First-principles data

Crystal	Symmetry	Functional	Result
BaHfN2	P4/nmm	r²SCAN	net magnetization 0.00 μB/atom
BiW2O7	P-1	r²SCAN+U	maximum atomic magnetic moment μ_max 0.32 μ_B; J_s 0.00 T; lowest energy among non-FM spin configurations, referenced to FM -42 meV per magnetic atom